r2SCAN+rVV10 run on Y3C2 [Fddd] finished: calculated electronic band gap = 0.0 eV
DD-r2SCANH run on DyCuOSe [P4/nmm] (remark: 4f levels left out) finished: calculated electronic band gap = 2.7 eV
HSE06 run on Cd2AsCl2 [P2_1/c] finished: calculated electronic band gap = 1.9 eV
HSE06 run on Ga5GeSb3Te [P1] finished: calculated electronic band gap = 0.9 eV